Formula	Case	Theory	Remark	in-plane IR intensity per cell (x + y) [km/mol]
α-cristobalite SiO2(101) with 4.9 single silanols per nm²	band of the bend of CH bonded to two C and Ir (the 4th highest in wavenumber of 8 such; one mode per cell) at the reacting site after the step O-H* + Ir(EtCp)(cod) → O-Ir(cod)* + EtCpH (cod = 1,5-cyclooctadiene), 1.6 nm² cell	PBEsol	not checked against measurements; another conformer than in r2SCAN+rVV10; the product may have lower forms; rough, from few k-points	16